First-principles data

* bare W(110) surface, reaction [C5H4N]* + HfCp(NMe2)3 → NMe2* + [C5H4N]Hf(C5H5)(NMe2)2* (HfCp(NMe2)3 = (cyclopentadienyl)tris(dimethylamido)hafnium) at a full inhibitor layer of pyridine (bound by pyridine → C5H4N* + ½ H2; 4.7 per nm²), 1.48 nm² cell, gas at 10 Pa: transition-state theory on r²SCAN+rVV10 (remark: not checked against measurements; from a constrained structure, not a true saddle; the final products' energy is unknown; with estimated vibrations) log10 of the net rate per site in s⁻¹ at 150 °C, ignoring competing reactions -68.4, log10 of the net rate per site in s⁻¹ at 250 °C, ignoring competing reactions -56.7, log10 of the net rate per site in s⁻¹ at 350 °C, ignoring competing reactions -48.7
* bare Pt(111), reaction Hf(NMe2)4 → C8H23HfN4* + H* (by C-H scission; Hf(NMe2)4 = tetrakis(dimethylamido)hafnium) at a full inhibitor layer of (dimethylamino)trimethylsilane (bound by SiMe3(NMe2) → SiC5H14N* + ½ H2; 1.8 per nm²), 1.67 nm² cell, gas at 10 Pa: transition-state theory on optB88-vdW//r²SCAN+rVV10 (remark: not checked against measurements; assumes that the H is carried off; from a constrained structure, not a true saddle; with estimated vibrations) log10 of the net rate per site in s⁻¹ at 150 °C, ignoring competing reactions -4.2, log10 of the net rate per site in s⁻¹ at 250 °C, ignoring competing reactions -4.6, log10 of the net rate per site in s⁻¹ at 350 °C, ignoring competing reactions -4.8
* amorphous Si3N4 with surface densities of 4.3 NH2 and 4.3 NH per nm², reaction N-H* + HfCpCl3 → N-HfCl3* + CpH (HfCpCl3 = trichloro(cyclopentadienyl)hafnium), 1.16 nm² cell, gas at 10 Pa: transition-state theory on rev-vdW-DF2//r²SCAN+rVV10 (remark: this method missed its lab check on sticking probabilities; its edge-sharing tetrahedra may be unusually reactive; one patch of a glass that a learned potential made; the slab has a lower form; with estimated vibrations) log10 of the net rate per site in s⁻¹ at 150 °C, ignoring competing reactions -8.2, log10 of the net rate per site in s⁻¹ at 250 °C, ignoring competing reactions -7.4, log10 of the net rate per site in s⁻¹ at 350 °C, ignoring competing reactions -6.8, log10 of the net rate per site in s⁻¹ at 450 °C, ignoring competing reactions -6.3
* amorphous Al2O3 with 7.2 OH/nm², reaction C2H3O2* + H2O → AcOH + OH* at a full inhibitor layer of acetic acid (bound by AcOH + OH* → C2H3O2* + H2O; 5.4 per nm²), 1.11 nm² cell, gas at 10 Pa: transition-state theory on ωB97M-V//r²SCAN+rVV10 (remark: r2SCAN+rVV10 missed its lab check on layers' densities and losses; a higher saddle may lie on the way; one patch of a glass that a learned potential made; the loss may only thin the layer; the slab has a lower form; the top comes before the co-reactant splits; with estimated vibrations) log10 of the net rate per site in s⁻¹ at 150 °C, ignoring competing reactions -7.8, log10 of the net rate per site in s⁻¹ at 250 °C, ignoring competing reactions -5.2, log10 of the net rate per site in s⁻¹ at 350 °C, ignoring competing reactions -4.0, log10 of the net rate per site in s⁻¹ at 450 °C, ignoring competing reactions -3.3
* clean TiN(100) surface, reaction [C5H7O2]* + Ru(dmbd)(CO)3 → [C5H7O2]Ru(dmbd)(CO)2* + CO (Ru(dmbd)(CO)3 = tricarbonyl(2,3-dimethylbutadiene)ruthenium) at a full inhibitor layer of acetylacetone (enol) (bound by Hacac → C5H7O2* + ½ H2; 3.4 per nm²), less one molecule per cell,, 1.78 nm² cell, gas at 10 Pa: transition-state theory on rev-vdW-DF2//r²SCAN+rVV10 (remark: not checked against measurements; from a constrained structure, not a true saddle; its electronic state is in doubt; the final products' energy is unknown; with estimated vibrations) log10 of the net rate per site in s⁻¹ at 150 °C, ignoring competing reactions -35.2, log10 of the net rate per site in s⁻¹ at 250 °C, ignoring competing reactions -29.1, log10 of the net rate per site in s⁻¹ at 350 °C, ignoring competing reactions -25.0
* m-ZrO2(-111) hydroxylated with 4.5 bridging OH nm⁻², reaction Ru(tmm)(CO)3 → Ru(tmm)(CO)2* + CO (Ru(tmm)(CO)3 = tricarbonyl(trimethylenemethane)ruthenium) at a full inhibitor layer of acetylacetone (enol) (bound by Hacac + OH* → C5H7O2* + H2O; 3.0 per nm²), less one molecule per cell,, 1.33 nm² cell, gas at 10 Pa: transition-state theory on rev-vdW-DF2//r²SCAN+rVV10 (remark: not checked against measurements; a spectator ligand has slipped on or left its metal; the reference layer relaxed to a lower form; with estimated vibrations) log10 of the net rate per site in s⁻¹ at 150 °C, ignoring competing reactions -20.7, log10 of the net rate per site in s⁻¹ at 250 °C, ignoring competing reactions -16.9, log10 of the net rate per site in s⁻¹ at 350 °C, ignoring competing reactions -14.3
* bare Cu(111) surface, reaction [C6H5N]H* + Hf(NO3)4 → [C6H5N]Hf(NO3)3* + HNO3 at a full inhibitor layer of aniline (bound by aniline → C6H6N* + ½ H2; 5.4 per nm²), 1.48 nm² cell, gas at 10 Pa: transition-state theory on rev-vdW-DF2//r²SCAN+rVV10 (remark: not checked against measurements; a lower path may exist; from a constrained structure, not a true saddle; the final products' energy is unknown; with estimated vibrations) log10 of the net rate per site in s⁻¹ at 150 °C, ignoring competing reactions -91.4, log10 of the net rate per site in s⁻¹ at 250 °C, ignoring competing reactions -74.1, log10 of the net rate per site in s⁻¹ at 350 °C, ignoring competing reactions -62.3
* amorphous SiO2 with 4.1 OH/nm², reaction Ru(tmm)(CO)3 → Ru(tmm)(CO)2* + CO (Ru(tmm)(CO)3 = tricarbonyl(trimethylenemethane)ruthenium) at a full inhibitor layer of (tert-butyl)(dimethylamino)dimethylsilane (bound by SiMe2(tBu)(NMe2) + H* → SiC6H15* + C2H7N; 2.1 per nm²), 1.45 nm² cell, gas at 10 Pa: transition-state theory on r²SCAN+rVV10 (remark: not checked against measurements; from a constrained structure, not a true saddle; one patch of a glass that a learned potential made; the slab has a lower form; with estimated vibrations) log10 of the net rate per site in s⁻¹ at 150 °C, ignoring competing reactions -20.8, log10 of the net rate per site in s⁻¹ at 250 °C, ignoring competing reactions -17.1, log10 of the net rate per site in s⁻¹ at 350 °C, ignoring competing reactions -14.6
* bare Ru(0001) surface, reaction AlMe3 → C3H8Al* + H* (by C-H scission; AlMe3 = trimethylaluminium) at a full inhibitor layer of acetic acid (bound by AcOH → C2H3O2* + ½ H2; 7.6 per nm²), 1.57 nm² cell, gas at 10 Pa: transition-state theory on rev-vdW-DF2//r²SCAN+rVV10 (remark: not checked against measurements; from a constrained structure, not a true saddle; the final products' energy is unknown; the inhibitors move aside, over an unknown barrier; with estimated vibrations) log10 of the net rate per site in s⁻¹ at 150 °C, ignoring competing reactions -31.4, log10 of the net rate per site in s⁻¹ at 250 °C, ignoring competing reactions -25.6, log10 of the net rate per site in s⁻¹ at 350 °C, ignoring competing reactions -21.7
* amorphous HfO2 with 6.7 OH/nm², reaction O-H* + HfCp(NMe2)3 → O-Hf(C5H5)(NMe2)2* + HNMe2 (HfCp(NMe2)3 = (cyclopentadienyl)tris(dimethylamido)hafnium) at a full inhibitor layer of methanethiol (bound by MeSH + OH* → CH3S* + H2O; 3.3 per nm²), 1.19 nm² cell, gas at 10 Pa: transition-state theory on rev-vdW-DF2//r²SCAN+rVV10 (remark: not checked against measurements; a spectator ligand has slipped on or left its metal; one patch of a glass that a learned potential made; the top may be a constrained point on the way into the layer; with estimated vibrations) log10 of the net rate per site in s⁻¹ at 150 °C, ignoring competing reactions -18.5, log10 of the net rate per site in s⁻¹ at 250 °C, ignoring competing reactions -16.3, log10 of the net rate per site in s⁻¹ at 350 °C, ignoring competing reactions -14.9
* bare Mo(110) surface, reaction EtOH → OEt* + H* (by O-H scission; EtOH = ethanol), 1.12 nm² cell, gas at 10 Pa: transition-state theory on rev-vdW-DF2//r²SCAN+rVV10 (remark: this method missed its lab check on sticking probabilities) log10 of the net rate per site in s⁻¹ at 150 °C, ignoring competing reactions 4.6, log10 of the net rate per site in s⁻¹ at 250 °C, ignoring competing reactions 4.5, log10 of the net rate per site in s⁻¹ at 350 °C, ignoring competing reactions 4.5, log10 of the net rate per site in s⁻¹ at 450 °C, ignoring competing reactions 4.5
* amorphous TiO2 with 4.1 OH/nm², reaction MoCl5 → MoCl4* + Cl* at a full inhibitor layer of 3-hexyne (bound by hexyne + H* → C6H11*; 2.7 per nm²), 1.46 nm² cell, gas at 10 Pa: transition-state theory on optB88-vdW//r²SCAN+rVV10 (remark: not checked against measurements; from a constrained structure, not a true saddle; one patch of a glass that a learned potential made; the product can fall back, so it assumes a further step that takes 1 s; with estimated vibrations) log10 of the net rate per site in s⁻¹ at 250 °C, ignoring competing reactions -6.9, log10 of the net rate per site in s⁻¹ at 400 °C, ignoring competing reactions -8.5, log10 of the net rate per site in s⁻¹ at 550 °C, ignoring competing reactions -9.5